Simulation summary

Q: What does BEEF-vdW give for Au3Ge (Pmmn)?
A: The DOS near E_F (about ±0.4 eV) is 0.271 states/eV per atom.